First-principles data

BeCu2S4Si (space group I-42m), electrons as charge carriers by HSE06 + SOC → peak thermoelectric power factor per relaxation time at 300 K 24 ×10¹⁰ W/(m K² s), peak thermoelectric power factor per relaxation time at 600 K 74 ×10¹⁰ W/(m K² s), peak thermoelectric power factor per relaxation time at 900 K 120 ×10¹⁰ W/(m K² s)
N2NbY (space group P6_3/mmc), electrons as charge carriers by r2SCAN + SOC (remark: The undoped crystal's own electrons and holes change the coefficient by 10 μV/K or more up to 10¹⁹ per cm³ at 300 K, up to 10¹⁹ at 600 K and up to 10²⁰ at 900 K, and the second set's often at heavier doping and lower temperature too. Those values, of which some even have their sign reversed, hang on the gap, and on giving electrons and holes the same relaxation time. r2SCAN usually makes a gap too narrow. HSE06 gives these bands a gap of 0.35 eV) → Seebeck coefficient at 300 K and a carrier concentration of 1e+18 cm⁻³ -5 μV K⁻¹